Computed values

At the r2SCAN level, an In atom (bonded to 5 O; 3.43 Å from the defect) at interstitial H (charge +1; as a hydroxyl; nearest metals In at 2.4 Å, In at 2.6 Å, Ga at 2.9 Å, Ga at 3.0 Å and Zn at 3.2 Å) in amorphous InGaZnO4 of low density (5.24 g/cm³) (remark: not checked against measurements; a learned potential made the glass; without the cell's charged background, about 0.2 eV higher per unit of positive charge; with the core hole its sign may differ) shows an initial-state In 1s binding-energy shift (relative to its element's mean in the defect-free film) of 0.35 eV and an initial-state In 1s binding-energy shift (relative to the same atom without the defect) of 0.07 eV.